Calculated properties

At the DFT (LDA) level, the AbbA BccB-to-AbbA CaaC sliding path of the Te-In-In-Se-Se-In-In-Te (bottom to top) In2SeTe bilayer of GaSe-type layers (stacking written from the bottom layer up, anion sites capitalized) (remark: not checked against measurements) shows a monolayer (1L) 2D stiffness C11 of 52.5 N/m and a monolayer (1L) 2D stiffness C12 of 14.0 N/m.